Simulation summary

Q: What does ωB97M-V//r2SCAN+rVV10 give for the etch step (*O)Si(CH3)3 + HF(g) + NH3(g) → *OH + NH3(g) + SiF(CH3)3(g) (HF breaking the last Si-O back bond, with NH3 as the proton's relay) on α-cristobalite SiO2(101) with 2.4 OSiMe3 and 2.4 OH per nm² (1.63 nm² cell) (remark: not checked against measurements)?
A: The ΔE_r from isolated reactants to desorbed products is -0.29 eV, the reaction energy before product desorption, relative to the separated reactants is -1.32 eV and the energy to desorb both gaseous products is 1.03 eV.

Task: estimate the HISS result for an OH-treated Ga dangling bond (N3 back-bonded) near the SiO2/GaN interface on the polar faces (distance from interface 1 0.6 Å, within GaN, (0001) Ga-face in contact with SiO2) (remark: one site in one model; the site was built around H, so may be tight; a lower structure may be missing; the passivant also bonds to other atoms; its depth differs with its charge; not checked against measurements).
Answer: binding energy of OH (positive for bound) referenced to the free OH radical, E_F at the valence-band maximum of GaN 1.90 eV

Task: estimate the DFT-r2SCAN result for cubic indium arsenide (No. 216) (hydrostatic pressure fixed at 4 GPa).
Answer: length of lattice vector a 5.988 angstrom
Experiment gives InAs (sphalerite, F-43m) at ambient pressure a = 6.058 Å (298 K).

Q: What does DFT-HSE06 give for an O monovacancy paired with a Li dopant on a Ga site in β-gallium oxide (Ga site with 4 O neighbours at a mean 1.84 Å and O site with 3 Ga neighbours at a mean 1.91 Å, magnetic moment 1 μ_B at q = +1 and 0 μ_B at q = 0) (remark: the carrier changes its orbital on the way; the host also self-traps holes; from an extrapolated curve; such barriers missed their lab check, and real ones can be far lower)?
A: The classical barrier for hole capture at charge state 0 (configuration-coordinate diagram) is 0.01 eV.